When the gas-phase dissociative electron attachment e⁻ + TeO2Br → TeO2 + Br⁻ is calculated with CCSD(T)//ωB97X-D3(BJ) (remark: not checked against measurements), the 0 K thermochemical limit for the reaction is -2.69 eV.
We ran RPBE on r2SCAN+rVV10 geometries on single K atom on freestanding pristine monolayer 1H-WS2 (remark: not checked against measurements) and found that its through-sheet diffusion barrier from where the atom lands is 11.95 eV.
When the gas-phase dissociative ionization e⁻ + YCl2(SMe) → YCl2⁺ + SMe + 2 e⁻ is calculated with ωB97M-V//ωB97X-D3(BJ) (remark: not checked against measurements), the 0 K thermochemical limit for the reaction is 10.33 eV.
When the reaction Ru(C2H5)Cp(CO)2* → RuCp(CO)2* + C2H5* on Ru(10-11) is calculated with RPBE//rev-vdW-DF2 (remark: further bonds break past the saddle), the activation energy from the adsorbed reactant is 0.70 eV and the energy of the activated complex relative to the reactant in the gas phase is 0.01 eV.
When the band of the rock of BH2 bonded to two Ge (one mode per cell) at the reacting site after the step BH3(g) + H* → BH2* + H2(g) (at a surface Ge atom next to Ge) on H:Si(001)-2×1 (in-plane cell area of 2.4 nm²) is calculated with rev-vdW-DF2 (remark: the product may have lower forms), the band position (harmonic approximation) is 583 1/cm.
We ran HSE06-D3(BJ)//r2SCAN+rVV10 on the reaction C5H7O2* + H2 → Hacac + H* at a full inhibitor layer of acetylacetone (enol) (bound by Hacac + NH2* → C5H7O2* + NH3; 3.4 per nm²) on amorphous Si3N4 with 4.3×10¹⁴ cm⁻² NH2 and 4.3×10¹⁴ cm⁻² NH (A = 1.16 nm² per cell) (remark: r2SCAN+rVV10 missed its lab check on layers' densities and losses; a higher saddle may lie on the way; its edge-sharing tetrahedra may be unusually reactive; one patch of a glass that a learned potential made; the slab has a lower form) and found that its activation barrier from the adsorbed state is 2.06 eV and its energy of the transition state with respect to the separated reactants is 1.97 eV.
When a shorted capacitor of wurtzite Al0.67Sc0.33N (0001) on Ti-ended TiN(111) and under Ru(0001) (8 cation planes thick, ordered alloy with zigzag chains of the rarer cation, rock-salt TiN and hcp Ru strained to fit the film, abrupt single-domain model, polarized toward the top interface) is calculated with TASK on r2SCAN+rVV10 geometries (remark: not checked against measurements; the bottom electrode is strained by up to 5.6%), the out-of-plane E-field in the film (negative if depolarizing) is 6.2 MV/cm.
When hexagonal Cd3 Sc1 [P6_3/mmc] (crystal structure from r2SCAN) is calculated with HSE06 + Boltzmann transport with a constant mean free path (remark: the same calculation in r2SCAN missed its lab check; the mean Hall coefficient's sign depends on the scattering that is assumed), the weak-field ordinary Hall coefficient at 295 K with the magnetic field along the a axis is -1.66 ×10⁻¹⁰ m³/C, the initial slope dρ_H/dB of the ordinary Hall resistivity at 295 K for B ∥ c (negative if electron-like) is 6.66 ×10⁻¹⁰ m³/C and the orientationally averaged weak-field ordinary Hall coefficient at 295 K is 1.11 ×10⁻¹⁰ m³/C.
We ran r2SCAN+rVV10//rev-vdW-DF2 on the surface reaction Mo(PF3)2_ads → Mo(PF3)_ads + PF3_ads over Mo(110) (remark: this method puts whole depositions too far uphill) and found that its surface reaction energy ΔE, each adsorbate in its own cell is 0.46 eV.
When the reaction Co(CH2CHCH2)(CO)3* → Co(CH2CHCH2)(CO)2* + CO* on Co/Si-terminated CoSi(100) is calculated with RPBE//rev-vdW-DF2, the activation energy from the adsorbed reactant is 0.05 eV and the energy of the activated complex relative to the reactant in the gas phase is -0.12 eV.
When the gas-phase reaction MoO(NMe2)4 → MoO(NMe2)3 + NMe2 is calculated with ωB97M-V//PBE0-D3(BJ) (remark: not checked against measurements; unsure, as CCSD(T) disagrees), the bond-breaking enthalpy at 298 K is 119.3 kJ mol⁻¹, the G(products) − G(reactants) at 298 K and 1 bar is 59 kJ mol⁻¹, the G(products) − G(reactants) at 500 K and 1 bar is 18 kJ mol⁻¹ and the G(products) − G(reactants) at 700 K and 1 bar is -21 kJ mol⁻¹.
When H_i in a-Ga-Zn-O (Ga:Zn = 1:1) (162-atom supercell, sample 4, E_F at the CBM, referenced to ½H2) is calculated with DD-PBE0 (remark: a learned potential made the glass; the activation energy is too high, to judge by measurements), the E_form,min + E_mig (long-range), charge +1 is 1.47 eV.
We ran PBEsol ΔSCF on r2SCAN geometries on an O antisite on the N site in orthorhombic disilicon dinitride oxide [Cmc2_1] (charge -1, atom: Si with 1 O at 1.65 Å, 2 N at 1.75 to 1.80 Å and 1 Si at 2.49 Å, 1.6 Å from the defect) (remark: such values missed their lab check; the frozen core may make Si's shifts 10 to 20% too large) and found that its Si 2p core-level shift relative to the perfect crystal is -1.63 eV.
When the reaction O-H* + HfCp(NMe2)3 → O-Hf(C5H5)(NMe2)2* + HNMe2 (HfCp(NMe2)3 = (cyclopentadienyl)tris(dimethylamido)hafnium) at a full inhibitor layer of acetic acid (bound by AcOH + OH* → C2H3O2* + H2O; 3.4 per nm²), less one molecule per cell, on amorphous SiO2 surface bearing 4.1 OH groups per nm² (1.45 nm² slab cell, gas phase at 10 Pa) is calculated with transition-state theory on r2SCAN+rVV10 (remark: not checked against measurements; from a constrained structure, not a true saddle; one patch of a glass that a learned potential made; the slab has a lower form; with estimated vibrations), the Arrhenius activation energy of the surface reaction starting from the adsorbed state at 250 °C is 0.57 eV, the log10 of the frequency factor for reaction of the adsorbed molecule in s⁻¹ at 250 °C is 10.2, the log10 of the rate constant from the adsorbed state in s⁻¹ at 250 °C is 4.8, the base-10 logarithm of the reverse rate coefficient in s⁻¹ at 250 °C is 1.2 and the log10 of the fraction of impinging molecules that react at 250 °C is -6.5.
We ran PBE0-D3(BJ)//ωB97X-D3(BJ) on gaseous SnMe2Br2 (name: dibromodimethyltin) (remark: not checked against measurements) and found that its IE_v is 9.61 eV, its adiabatic ionisation energy is 9.24 eV, its EA_ad is 1.33 eV and its anion vertical electron detachment energy (VEDE) is 2.76 eV.
We ran r2SCAN on an In atom (bonded to 6 O; 2.75 Å from the defect) at interstitial H (charge -1; as a hydroxyl; nearest metals Zn at 2.5 Å, Ga at 2.7 Å, Zn at 2.7 Å, In at 2.8 Å and Zn at 2.8 Å) in amorphous InGaZnO4 (remark: not checked against measurements; a learned potential made the glass; metals trap two of the electrons, and in HSE06 such forms are almost never as stable as charge +1; includes a lasting rearrangement of the glass; without the cell's charged background, about 0.2 eV higher per unit of positive charge; with the core hole its sign may differ) and found that its initial-state In 1s core-level binding energy shift relative to the In average in the defect-free film is -0.07 eV and its In 1s BE shift (initial state only, same atom, defective minus pristine) is 0.32 eV.
We ran ωB97M-V//ωB97X-D3(BJ) on gaseous GeEt⁻ (anion of: ethylgermanium) and found that its ground-state spin multiplicity (2S + 1) is 3.
We ran detailed balance with unit sticking on rev-vdW-DF2 on Ta(N(CH3)2)5 adsorbed on N-terminated ε-TaN(10-11) (remark: this method missed its lab check on binding energies; some starts fell apart, so it may be short-lived) and found that its lg(k_des/s⁻¹) at T = 200 °C is -4.4, its lg(k_des/s⁻¹) at T = 300 °C is 0.4 and its lg(k_des/s⁻¹) at T = 400 °C is 3.8.
We ran ωB97M-V/SMD//B3LYP-D4 with no outer waters on the aqueous [Cu(SO4)2]³⁻ ion (linear, singlet, ligand bound by 2 sulfuryl O; ligand, in any protonation state: sulfate) and found that its Wiberg bond order from Cu to the ligand's sulfuryl O is 0.24.
When the reaction Ge-H* + HfCl4 → Ge-Cl* + HfHCl3 on Si0.5Ge0.5(100)-(2×1), with one H on each dimer atom (1.22 nm² cell, gas at 10 Pa) is calculated with transition-state theory on optB88-vdW//r2SCAN+rVV10 (remark: r2SCAN+rVV10 missed its lab check on sticking probabilities; one random arrangement of the alloy; with estimated vibrations), the log10 of the net rate per site in s⁻¹ at 150 °C, ignoring competing reactions is -9.0, the log10 of the net rate per site in s⁻¹ at 250 °C, ignoring competing reactions is -6.5, the log10 of the net rate per site in s⁻¹ at 350 °C, ignoring competing reactions is -5.0 and the log10 of the net rate per site in s⁻¹ at 450 °C, ignoring competing reactions is -4.1.
We ran HSE06 on O_i near the a-Al2O3/a-InGa3Zn2O8 interface (z = 2.9 Å into a-Al2O3 (z = 0 at interface 2), nearest bonded atoms 4 Al at q = +2 and 3 Al at q = -2) (remark: one site in one model) and found that its net magnetic moment (spin only) in charge state -1 is 1 μB, its nearest-neighbor distance of the O atom, to Al, charge state -1 is 1.762 Å, its IAO partial charge on O (charge state -1) is -0.62 e and its largest local magnetic moment by Hirshfeld analysis, on O, charge state -1 is 0.58 μB.
When an O atom (bonded to 2 Ga and 2 Zn; 3.00 Å from the defect) at an O vacancy holding one H (charge +1; as H on metal; the missing O was bonded to 1 In and 2 Zn; nearest metals Zn at 1.9 Å, In at 2.1 Å, Zn at 2.4 Å, Zn at 3.0 Å and Zn at 3.0 Å) in a-InGaZnO (In:Ga:Zn = 1:3:6) is calculated with HSE06 on r2SCAN geometries (remark: such values missed their lab check; a learned potential made the glass), the electric quadrupole coupling constant C_Q of the O-17 nucleus is -2.07 MHz.
When an In atom (bonded to 5 O; 3.32 Å from the defect) at an O vacancy (charge +2; the missing O was bonded to 3 In; nearest metals In at 2.3 Å, In at 2.5 Å, In at 3.0 Å, In at 3.2 Å and In at 3.3 Å) in a-InGaZnO (In:Ga:Zn = 5:1:6) is calculated with LAK on r2SCAN geometries (remark: such values missed their lab check, which had only other elements; a learned potential made the glass; includes a lasting rearrangement of the glass), the ¹¹⁵In quadrupolar coupling constant C_Q is 129 MHz.
When O2 adsorption on Ge(100)-2×1 with a single H on each atom of every dimer (coverage 0.78 per nm², reacted: 2 of its O on 1 Ge, inserted into a surface bond, and in the surface 1 Ge-Ge bond opened) is calculated with ωB97M-V//r2SCAN+rVV10 (remark: not checked against measurements; other products may be lower), the reaction energy for chemisorption from the gas, with reaction at the surface (negative = exothermic) is -1.46 eV.
When Se on O's site in monoclinic HfO2 [P21/c] (on the O site with 3 Hf neighbours at a mean 2.08 Å, net spin 1 μB at charge +1 and 0 μB at charge 0) is calculated with DD-r2SCAN (remark: it has rearranged away from the named sites; one charge is never the lowest (negative U); the host also self-traps holes; such values missed their lab check), the E_em for hole capture at q = 0 (vertical, if radiative) is 1.34 eV and the vertical hole photoionization energy of the defect in charge state +1 is 3.68 eV.
We ran r2SCAN on a Ga atom (bonded to 5 O at 1.87 to 2.02 Å) in a-Ga2O3 (quenched sample no. 3, free of defects) (remark: such values missed their lab check; a learned potential made the glass) and found that its C_Q(⁷¹Ga) is 6.2 MHz and its η (EFG) is 0.64.
When the reaction Sc(Me-amd)* + H* → Sc* + HMe-amd* on Sc/Si-terminated ScSi(010) (axes c < a < b) (HMe-amd: N,N'-dimethylacetamidine, Me-amd: N,N'-dimethylacetamidinate) is calculated with optB88-vdW//rev-vdW-DF2 (remark: the same calculation in rev-vdW-DF2 missed its lab check; the program warned about an electronic state), the ΔE‡ from the separately adsorbed reactants is 2.77 eV.
We ran r2SCAN+rVV10 with HSE06 band edges on a vanadium atom occupying an In lattice site in zinc-blende indium monophosphide (remark: a charge may not be stable; this method missed its lab check) and found that its maximum stable charge state is 1 e and its lowest stable net charge is 0.00 e.
When the neutral complex [Ru(NH3)(OH)4(H2O)] in water (octahedral structure, 2S + 1 = 3) is calculated with B3LYP-D4/C-PCM with no outer waters, the bond distance d(O–H) for the H with the most positive atomic charge is 0.973 Å, the zero-point energy is 309.1 kJ mol⁻¹ and the CN_Ru is 6.
When the gas-phase reaction V(OtBu)4 → V(OtBu)3 + OtBu is calculated with r2SCAN-D4//PBE0-D3(BJ) (remark: not checked against measurements), the bond-breaking enthalpy at 298 K is 373.6 kJ mol⁻¹.
We ran r2SCAN on a Co atom occupying a W lattice site in tetragonal tungsten silicide [I4/mmm] and found that its net Bader charge of cobalt is 0.02 e, its local magnetic moment on Co is 1.40 μB, its defect relaxation volume is -2.6 Å³, its shortest Co-Si interatomic distance is 2.59 Å and its shortest Co-W interatomic distance is 3.20 Å.
We ran binary-encounter-Bethe (BEB) theory on Hartree-Fock orbitals with an ωB97M-V threshold on gaseous Si2Cl6 (name: hexachlorodisilane (HCDS)) (remark: not checked against measurements) and found that its σ_ion (total, electron impact, 12 eV) is 0.191 Å², its σ_ion (total, electron impact, 15 eV) is 1.78 Å², its σ_ion (total, electron impact, 20 eV) is 7.13 Å², its σ_ion (total, electron impact, 30 eV) is 14.8 Å², its σ_ion (total, electron impact, 50 eV) is 21.0 Å² and its σ_ion (total, electron impact, 70 eV) is 22.2 Å².